Task: estimate the r2SCAN+rVV10 result for the reaction SiH3Me → SiH2Me* + H* (opening one of the surface's Si-Si bonds; SiH3Me = methylsilane) on hydrogen-terminated silicon (110) surface with one H atom on each topmost Si (1.25 nm² of surface per supercell) (remark: not checked against measurements).
Answer: energy of the adsorbed products relative to the separated reactants 0.85 eV

Task: estimate the RPBE//rev-vdW-DF2 result for the reaction NH* + O* → OH* + N* on Ru(10-15) (remark: not checked against measurements).
Answer: reaction energy with each species adsorbed separately 0.09 eV

Task: estimate the r2SCAN+rVV10//rev-vdW-DF2 result for the reaction CH2N* → CH2* + N* on Mo(111) (remark: not checked against measurements).
Answer: reaction energy with each species adsorbed separately -0.54 eV

Task: estimate the rev-vdW-DF2 result for the surface reaction CHOH_ads → COH_ads + H_ads on single-crystal W(110) (remark: not checked against measurements).
Answer: reaction energy with each species adsorbed separately -0.87 eV

Q: What does optB88-vdW//rev-vdW-DF2 give for F loss from SiClF2* to give SiClF* and F* on the Si-terminated (10-11) facet of hexagonal-phase MoSi2 (remark: not checked against measurements)?
A: The reaction energy with each species adsorbed separately is -0.16 eV.

Q: What does optB88-vdW//rev-vdW-DF2 give for the reaction CH2CHCH* → CH2CCH* + H* on Al/Rh-terminated RhAl(110) (remark: not checked against measurements)?
A: The reaction energy with each species adsorbed separately is -0.33 eV.

Q: What does RPBE//rev-vdW-DF2 give for the dissociation of adsorbed cyclo[C(CH2CH3)(SiH3)CHCHCHCH] into adsorbed EtCp and SiH3 on the Si-terminated IrSi(011) surface (lattice parameters b < a < c) (remark: not checked against measurements)?
A: The reaction energy with each species adsorbed separately is -1.22 eV.

Task: estimate the optB88-vdW//rev-vdW-DF2 result for the surface reaction SiClF3* → SiClF2* + F* on the Si-terminated MnP-type RhSi(011) surface (axes b < a < c) (remark: not checked against measurements).
Answer: reaction energy with each species adsorbed separately -1.07 eV

Task: estimate the optB88-vdW//rev-vdW-DF2 result for the surface step Rh(C2H4)(acac)* → Rh(C2H4)* + acac* on the Rh(211) surface (acac: acetylacetonate) (remark: this method puts whole depositions too far uphill).
Answer: reaction energy with each species adsorbed separately -0.34 eV

Task: estimate the RPBE//r2SCAN+rVV10 result for the etch step (*Ge)SiCl3 + *Ge-Cl → *Ge-*Ge + SiCl4(g), where the two that stay were already bonded before the step (SiCl4 leaving, with a neighbour's Cl; once the site has reacted with 2 HCl) on chlorine-passivated Si0.5Ge0.5(100)-2×1 surface with a single Cl bonded to every dimer atom (four-coordinate Si site, Si-Cl = 2.03/2.03/2.04 Å and Si-Ge = 2.43 Å in the initial state, 2.43 Å bond dissociates, 1.22 nm² periodic cell) (remark: not checked against measurements; includes the strain of a crowded layer; one random arrangement of the alloy).
Answer: reaction energy (to the separated products, at the best site found) -1.48 eV

Q: What does ωB97M-V//r2SCAN+rVV10 give for the reaction C2H5* → H* + C2H4(g) (β-hydride elimination; the group's β H atom goes to a surface Ga atom that is two bonds from its site) at two bonded surface atoms (Ga-C2H5 and N-H) on otherwise clean GaN(10-10) surface (slab model with a 1.32 nm² lateral cell) (remark: not checked against measurements)?
A: The E_rxn to fully separated products is 2.25 eV, the E_rxn, adsorbed final state, no desorption is 1.28 eV and the desorption energy of the gaseous product is 0.97 eV.

Q: What does r2SCAN+rVV10//rev-vdW-DF2 give for the surface reaction AlH3(ads) + ScI3(ads) → AlH3I(ads) + ScI2(ads) on Al/Sc-terminated Al3Sc(111) (remark: this method puts whole depositions too far uphill; a pose with a barely broken bond is lower)?
A: The reaction energy with each species adsorbed separately is 1.37 eV.

Task: estimate the optB88-vdW//rev-vdW-DF2 result for SiF2* → SiF* + F* on the Si-terminated CoSi2(111) surface (remark: not checked against measurements).
Answer: reaction energy with each species adsorbed separately 0.40 eV

Task: estimate the RPBE//rev-vdW-DF2 result for the reaction Ir(cyclo[C(CHCH3)CHCHCHCH])* → Ir* + cyclo[C(CHCH3)CHCHCHCH]* on Ir(111) precovered with 5.8 O per nm² (1.03 nm² cell) (remark: this method puts whole depositions too far uphill).
Answer: reaction energy with each species adsorbed separately 0.42 eV

Task: estimate the ωB97M-V//r2SCAN+rVV10 result for the reaction C2F3O2* + H* → CF3COOH at a full inhibitor layer of CF3COOH (bound by CF3COOH + OH* → C2O2F3* + H2O; 3.4 per nm²) on amorphous SiO2 with 4.1 OH per nm² (1.45 nm² cell) (remark: r2SCAN+rVV10 missed its lab check on layers' densities and losses; one patch of a glass that a learned potential made; the adsorbed product is no minimum; the slab has a lower form).
Answer: energy change of reaction, with the products still adsorbed 0.73 eV and desorption energy of the gaseous by-product 0.71 eV

Task: estimate the rev-vdW-DF2 result for scission of surface-bound CCN into surface-bound CN and a carbon adatom on the Si termination of NiSi2(111) (remark: not checked against measurements).
Answer: reaction energy with each species adsorbed separately 1.17 eV